DFT results

r2SCAN+rVV10 gives an isolated In atom adsorbed on the bare (10-10) facet of wurtzite ZnO (unreacted with the surface) (remark: this method missed its lab check) an energy gain on adsorption of an isolated atom, E(slab) + E(free atom) − E(adatom/slab) of 2.34 eV.
DFT (PBEsol) predicts that an isolated Nb adatom on the clean p(2×2) buckled-dimer Si(100) surface (unreacted with the surface) (remark: the same calculation in r2SCAN+rVV10 missed its lab check; the intact adatom is only metastable; the program warned about an electronic state) has an energy gain on adsorption of an isolated atom, E(slab) + E(free atom) − E(adatom/slab) of 6.75 eV.
rev-vdW-DF2 gives Sn_1 on monolayer MoTe2 (unreacted with the surface) (remark: the same calculation in r2SCAN+rVV10 missed its lab check; the program warned about an electronic state) an energy gain on adsorption of an isolated atom, E(slab) + E(free atom) − E(adatom/slab) of 1.18 eV.
RPBE gives a single Nb adatom on bare NiSi(010), in the setting Pnma, whose b is the shortest axis (including any reaction with the surface) (remark: the same calculation in r2SCAN+rVV10 missed its lab check; may include a change of the surface itself; it reacts with the surface, and a lower structure may well be missing; the thin slab distorts; the surface is metastable, as it has a lower form) an energy gain on adsorption of an isolated atom, E(slab) + E(free atom) − E(adatom/slab) of 6.15 eV.
RPBE gives a single Co adatom on bare RuAl(110) (unreacted with the surface) (remark: the same calculation in r2SCAN+rVV10 missed its lab check) an energy gain on adsorption of an isolated atom, E(slab) + E(free atom) − E(adatom/slab) of 3.44 eV.
HSE06+D3(BJ)//r2SCAN+rVV10 gives a single Co adatom on β-Si3N4(0001) with 6.0 Si-H and 6.0 NH per nm² (including any reaction with the surface) (remark: the same calculation in r2SCAN+rVV10 missed its lab check; it reacts with the surface, and a lower structure may well be missing) an energy gain on adsorption of an isolated atom, E(slab) + E(free atom) − E(adatom/slab) of 1.14 eV.